Simulation summary

## rhombohedral GaTe (gallium(II) telluride) in R-3m, #166
HSE06 with spin–orbit coupling results
undoped conductivity σ divided by scattering time τ at room temperature: 2.2e-06 ×10¹⁸ per Ω m s